According to ωB97M-V//ωB97X-D3(BJ), gaseous VF4 (name: vanadium tetrafluoride) (remark: a structure keeps a stray imaginary mode) has a V 3d AO contribution to the ionized MO (vertical ionization) of 69 %, a F 2p AO contribution to the ionized MO (vertical ionization) of 25 %, a contribution from outside the free atoms' occupied shells to the orbital emptied by vertical ionisation of 6 % and a r$_{rms}$ of the orbital vacated on vertical ionisation of 1.1 Å.